Simulation summary

BeZnS2 in Pmn21 / r2SCAN (remark: without LO-TO splitting) / highest-frequency Γ mode without LO–TO splitting: 584 cm⁻¹
WCo3Al2 in P4/mmm, -1.5% biaxial strain in the (001) plane / PBEsol (remark: without LO-TO splitting) / highest-frequency Γ mode without LO–TO splitting: 393 cm⁻¹
ScAg<sub>2</sub>Zn<sub>3</sub> in P6/mmm / HSEsol (remark: without LO-TO splitting) / highest-frequency Γ mode without LO–TO splitting: 269 cm⁻¹
ScZr<sub>2</sub>HgN in P4/mmm / PBEsol (remark: without LO-TO splitting) / highest-frequency Γ mode without LO–TO splitting: 557 cm⁻¹
Ca<sub>4</sub>AuZn in P4/mmm / PET-OMat-S (machine-learned potential) (remark: without LO-TO splitting) / highest-frequency Γ mode without LO–TO splitting: 177 cm⁻¹
Sc<sub>3</sub>As<sub>2</sub>S in P-3m1, +3.6% equibiaxial strain in (0001) / r2SCAN (remark: without LO-TO splitting) / highest-frequency Γ mode without LO–TO splitting: 270 cm⁻¹
Mg4InGaNb2N8 in Pm / r2SCAN (remark: without LO-TO splitting) / highest-frequency Γ mode without LO–TO splitting: 816 cm⁻¹
Ni<sub>2</sub>In<sub>3</sub> in P-3m1, uniaxial [11-20] strain of +0.8% / PBEsol (remark: without LO-TO splitting) / highest-frequency Γ mode without LO–TO splitting: 213 cm⁻¹